compound & space group & case & theory & remark & result \\
\hline
VSi2 & P6222 & stacking fault on (0001), with a shift of 1/6[2-1-10] & LDA on r²SCAN geometries & the same calculation in r2SCAN missed its lab check & planar fault energy 342 mJ/m² \\
wurtzite-type Al$_{0.67}$Sc$_{0.33}$N containing Hf at 6.25% of cation sites and charge-balancing cation vacancies at 2.08% of cation sites & - & unstressed, disorder represented by a single Al$_{28}$Sc$_{16}$Hf$_{3}$N$_{48}$ quasirandom cell & r²SCAN+rVV10 & - & longitudinal acoustic velocity along c (open circuit) 7.90 km s⁻¹ \\